Calculated properties

Task: estimate the r2SCAN+rVV10 result for C₁₆H₁₇NO₃S₂ [No. 2].
Answer: closest C–H contact distance 1.08 Å, closest C–O contact distance 1.22 Å, closest C–N contact distance 1.33 Å, NN C–C separation 1.36 Å and closest C–S contact distance 1.67 Å

Q: What does r2SCAN give for YbS2 [P-1]?
A: The NN S–S separation is 2.22 Å and the closest Yb–S contact distance is 2.75 Å.

Task: estimate the r2SCAN result for TcOF₂ [No. 52].
Answer: closest Tc–O contact distance 1.84 Å and closest Tc–F contact distance 2.01 Å

Task: estimate the r2SCAN result for the silver copper palladium oxide AgCu₃Pd₄O₁₂ [No. 204].
Answer: closest Cu–O contact distance 1.85 Å, closest Pd–O contact distance 2.02 Å and closest Ag–O contact distance 2.71 Å

Task: estimate the r2SCAN result for intermetallic AgAu₄Zn₁₀ [No. 166].
Answer: closest Au–Zn contact distance 2.60 Å and closest Ag–Zn contact distance 2.61 Å

Q: What does r2SCAN+U give for the copper cobalt oxide Cu₅Co₁₉O₃₂ [No. 8]?
A: The closest Co–O contact distance is 1.89 Å and the closest Cu–O contact distance is 1.92 Å.

Q: What does r2SCAN give for CePd2Sn2 [P21/m]?
A: The closest Pd–Sn contact distance is 2.60 Å and the closest Ce–Pd contact distance is 3.27 Å.

Task: estimate the r2SCAN result for intermetallic YZrAl₂ [No. 47].
Answer: NN Al–Al separation 2.86 Å, closest Zr–Al contact distance 2.97 Å and NN Y–Y separation 3.16 Å

Task: estimate the r2SCAN result for Cs2RuO2F4 [C2/m].
Answer: closest Ru–O contact distance 1.71 Å, closest Ru–F contact distance 1.98 Å and closest Cs–F contact distance 3.10 Å

Task: estimate the r2SCAN result for the thallium erbium molybdenum oxide TlErMo₂O₈ [No. 164].
Answer: closest Mo–O contact distance 1.72 Å, closest Er–O contact distance 2.21 Å and closest Tl–O contact distance 2.97 Å

Q: What does r2SCAN+rVV10 give for C3H5N2NaO4S [P21/c]?
A: The closest O–H contact distance is 0.97 Å, the closest N–H contact distance is 1.03 Å, the closest C–H contact distance is 1.08 Å, the closest C–N contact distance is 1.33 Å, the NN C–C separation is 1.38 Å and the closest O–S contact distance is 1.46 Å.

Task: estimate the r2SCAN+U result for the sodium magnesium tungsten oxide Na₃Mg₂WO₆ [No. 12].
Answer: closest W–O contact distance 1.94 Å, closest Mg–O contact distance 2.09 Å and closest Na–O contact distance 2.34 Å